[r2SCAN+U+rVV10] α-VO(HPO4)·2H2O: closest H–O contact distance = 0.97 Å, closest P–O contact distance = 1.51 Å, closest V–O contact distance = 1.63 Å
[r²SCAN] Rh2Ti (Pnma, orthorhombic): unscreened Drude ħω_p = 2.37 eV, smallest principal Drude plasma energy ħω_p = 2.11 eV, lowest plasmon frequency = 10.49 eV, αs (opaque sample) = 40 %, visible transmittance T_vis at a film thickness of 10 nm = 14 %, hyperbolic spectral bandwidth Δ(ħω) = 0.00 eV